First-principles data

tetragonal Ba<sub>2</sub>Nb<sub>5</sub>O<sub>9</sub> (001) on a tetragonal Ba<sub>4</sub>Sb<sub>2</sub>O (001) substrate
functional: r2SCAN+rVV10
shortest distance across: 2.69 Å
interface dipole: -0.70 eV